Simulation summary

cubic Al₃Sc (Pm-3m, no. 221), substrate-free layer, 0.94 nm thick, parallel to the (111) plane, 4-layer slab at 300 K, current in the [10-1] direction; r²SCAN (remark: not checked against measurements); ratio to the bulk's conductivity (at the same constant relaxation time): 0.370